Simulation summary

Q: What does DFT (PBE) give for HfO2 (Pbca) (at 8 GPa)?
A: The enthalpy relative to the P42/nmc phase is -21.80 meV per atom.